Simulation summary

Sn3Th5 (#193), Sn-119 Mossbauer data / r2SCAN / Sn isomer shift δ (vs. CaSnO3 or SnO2): 1.81 mm/s / quadrupole splitting (QS) at the Sn site: 0.63 mm/s / principal component of the electric field gradient at the tin site: -6.78 ×10²¹ V/m² / ηQ(Sn): 0.90
Al2CuRh2FeTi2 (#115) / r2SCAN / closest Ti–Fe contact distance: 2.57 Å / closest Ti–Rh contact distance: 2.57 Å / closest Fe–Al contact distance: 2.60 Å / closest Rh–Al contact distance: 2.60 Å / closest Cu–Al contact distance: 2.61 Å
Zn3CuHf2 (#69) / r2SCAN / plasma energy: 4.91 eV / √⟨v_F²⟩: 4.78 ×10⁵ m/s / product of resistivity and mean free path: 10.2 ×10⁻¹⁶ Ω m² / minimum plasma energy ħω_p: 4.24 eV / ωp,max: 5.98 eV / ρλ product along the best axis: 6.76 ×10⁻¹⁶ Ω m²
VTi8Sb2 (#71) / r2SCAN / density of states at the Fermi level: 0.71 per eV per atom
C5H10N2S5 (#2) / r²SCAN+rVV10 / energy offset between the first and second valence bands: 0.00 eV
ZrCaLi2Se4 (#10) / r2SCAN / closest Zr–Se contact distance: 2.68 Å / closest Li–Se contact distance: 2.72 Å / closest Ca–Se contact distance: 2.88 Å
C24H18CuN8O2 (#2) / r²SCAN+rVV10 shifted to the HSE06 gap / refractive index at 589 nm for light polarized at 8° to a: 1.65 / principal index of refraction at λ = 589 nm with vibration direction 20° from c: 1.96 / index of refraction at 19° to the b-axis for a wavelength of 589 nm: 2.20
CeSrO2Br (#36) / r²SCAN+U / number of electrons in occupied 5d states per Ce atom: 1.3 / centre of gravity of the occupied Ce 5d states with respect to the top of the valence band: -4.47 eV / number of electrons in occupied 4f states per Ce atom: 1.2 / centre of gravity of the occupied Ce 4f states with respect to the top of the valence band: -0.48 eV / number of electrons in occupied 2p states per O atom: 4.9 / centre of gravity of the occupied O 2p states with respect to the top of the valence band: -3.85 eV
PtRuSb6 (#12), Sb-121 Mossbauer data / r²SCAN+rVV10 / average isomer shift relative to InSb: -0.39 mm/s
ordered VBr1.5Cl1.5 (#1) / r²SCAN+U+rVV10 / net magnetic moment μ: 0.0 μB per atom
CmPN3 (#4) / r2SCAN / formation energy: -0.8 eV per atom
Zr2MnIr (P4/mmm) / r2SCAN / reflectance at a wavelength of 450 nm: 45 % / reflectance at a wavelength of 550 nm: 54 % / reflectance at a wavelength of 633 nm: 59 % / reflectance at a wavelength of 650 nm: 61 %
Cu2MgY2 (#71) / r2SCAN / number of electrons in occupied 4d states per Y atom: 2.3 / band center ε_4d − EF of occupied Y states: -1.78 eV / number of electrons in occupied 3d states per Cu atom: 9.7 / band center ε_3d − EF of occupied Cu states: -3.28 eV
BaMgInGa2 (I-4m2) / r2SCAN / interband ε2 at 3 eV: 16 / interband ε2 at 5 eV: 5.0
Cu4Mg2Y (#139) / r2SCAN / number of electrons in occupied 4d states per Y atom: 2.5 / band center ε_4d − EF of occupied Y states: -2.31 eV / number of electrons in occupied 3d states per Cu atom: 9.8 / band center ε_3d − EF of occupied Cu states: -3.11 eV
Bi2In6Ir (#38) / r²SCAN+rVV10 / incompressibility: 64 GPa
FePt5Ga2 (Cmmm) / r2SCAN / modulus of rigidity: 78.6 GPa / modulus of elasticity: 211 GPa / Poisson's ratio ν: 0.34 / calculated density: 16.5 g/cc / bulk modulus (K): 221 GPa / universal anisotropy index A^U: 0.41
ZrCr2Na3S6 (#12) / r2SCAN / number of electrons in occupied 3d states per Cr atom: 4.7 / band center ε_3d − EF of occupied Cr states: -3.11 eV / number of electrons in occupied 4d states per Zr atom: 2.6 / number of electrons in occupied 3p states per S atom: 4.9 / band center ε_3p − EF of occupied S states: -4.17 eV
PdPtAgB (R3m) / r2SCAN / V/N: 14 Å³ per atom
In4Rh5Mn (#123) / r2SCAN / principal component of the electric field gradient at the manganese site: 0.81 ×10²¹ V/m² / ηQ(Mn): 0.00 / magnitude of the Mn quadrupole coupling constant: 6.43 MHz / highest pure quadrupole resonance frequency of manganese: 1.93 MHz
AlGaMgSe4 (#82) / r²SCAN+rVV10 shifted to the HSE06 gap / optical absorption edge at 1 μm⁻¹ (direct transitions only): 3.44 eV / theoretical absorption onset relative to the band gap: 0.07 eV / optical absorption edge at 10 μm⁻¹ (direct transitions only): 3.92 eV / direct contribution to the absorption coefficient at 589 nm: 0.00 per μm / ideal solar cell efficiency for a 0.5 μm thick absorber with direct absorption only: 1.6 %
Zn-kapellasite (Cu3ZnO6H6Cl2) / r²SCAN+SOC / spin magnetisation: 0.18 T
SrTlBr2Cl (#63) / r²SCAN+rVV10 / energy offset between the first and second valence bands: 0.27 eV
TbRuAsO (P4/nmm) / r2SCAN / number of electrons in occupied 5d states per Tb atom: 1.4 / band center ε_5d − EF of occupied Tb states: -4.63 eV / number of electrons in occupied 4d states per Ru atom: 7.5 / band center ε_4d − EF of occupied Ru states: -2.44 eV / number of electrons in occupied 4s states per As atom: 1.6 / band center ε_4s − EF of occupied As states: -11.75 eV
GaIrNiCo (#216) / r2SCAN / closest Co–Ga contact distance: 2.53 Å / closest Co–Ni contact distance: 2.53 Å / closest Ni–Ir contact distance: 2.53 Å
Sn2PuInBr8 (#10) / r²SCAN+rVV10 / formation energy: -1.1 eV per atom
In4Au3Ca2Si2 (#65) / r2SCAN / real part of the relative permittivity at 633 nm: -3.4 / imaginary part of the relative permittivity at 633 nm: 17
Zn2AgCu3 (#12) / r2SCAN / number of electrons in occupied 3d states per Cu atom: 9.8 / band center ε_3d − EF of occupied Cu states: -3.11 eV / number of electrons in occupied 4d states per Ag atom: 9.8 / band center ε_4d − EF of occupied Ag states: -5.53 eV / number of electrons in occupied 3d states per Zn atom: 10 / band center ε_3d − EF of occupied Zn states: -7.76 eV
CrKP2Se7 (#5) / r²SCAN+rVV10 / spacing between the uppermost valence band and the next one of like spin: 0.05 eV
HfCe3Rb3S8 (#166) / r²SCAN+rVV10 / net magnetic moment μ: 0.1 μB per atom
Bi2Ba4O (#107) / r²SCAN+rVV10 / theoretical electronic band gap: 0.9 eV
Pd2ZrTe3 (P21/m) / r²SCAN+rVV10 / number of electrons in occupied 5p states per Te atom: 4.2 / band center ε_5p − EF of occupied Te states: -2.84 eV